First-principles data

crystal	theory	log10(kf/s⁻¹) at 200 °C	log10(kf/s⁻¹) at 300 °C	log10(kf/s⁻¹) at 400 °C	lg(k_rev/s⁻¹) at 300 °C, site-normalised, unit coverages
CH2C(CH)CH2* → CH2C(C)CH2* + H* on Mo(111)	harmonic transition-state theory on RPBE//rev-vdW-DF2	9.4	10.0	10.5	5.4